DFT results

| formula | symmetry | theory | remark | ω_max(Γ) [cm-1] |
|---|---|---|---|---|
| zinc titanium molybdenum oxide (ZnTiMoO₆) | R3 | HSE | without LO-TO splitting | 887 |
| CuBSe2 | Pna21 | HSE | without LO-TO splitting | 645 |
| GeSiB2As4O13 | P1 | HSE | without LO-TO splitting | 1365 |
| Ga₄Mg₄Ba₄Na₃KSe₁₆ | I-4 | r²SCAN | without LO-TO splitting | 340 |